Q: What does RPBE + Boltzmann transport give for Lu2Ni2In (Cmmm) (cell chosen so that a < b) (remark: the same calculation in r2SCAN missed its lab check)?
A: The electron mean free path λ along a at 295 K, from the ρλ product and the phonon-limited resistivity is 9.05 nm, the EMFP at 295 K, ∥ b (ρλ product / phonon-limited resistivity) is 8.46 nm, the c-axis electron mean free path at 295 K, ρλ/ρ_ph is 8.91 nm, the current-weighted electron MFP along a at 295 K is 9.90 nm, the current-weighted electron mean free path along the b axis at 295 K is 8.98 nm and the current-weighted electron mean free path along the c axis at 295 K is 9.68 nm.

Q: What does r2SCAN + SOC + Boltzmann transport give for Ni2AuSn4 (R-3m) (remark: the same calculation in r2SCAN missed its lab check)?
A: The electron mean free path λ along a at 295 K, from the ρλ product and the phonon-limited resistivity is 13.0 nm, the c-axis electron mean free path at 295 K, ρλ/ρ_ph is 12.2 nm, the current-weighted electron MFP along a at 295 K is 14.0 nm and the current-weighted electron mean free path along the c axis at 295 K is 13.9 nm.